{"compound": "monoclinic HfO₂", "space_group": "P2₁/c", "system": "oxygen-site bromine (Br_O), on the O site with 3 Hf neighbours at a mean 2.08 Å, net spin 1 μB at charge 0 and 0 μB at charge -1", "method": "HSE06", "remark": "such energies were too low in their lab check", "vertical photoionisation energy for electron release from charge state -1 [eV]": 0.90}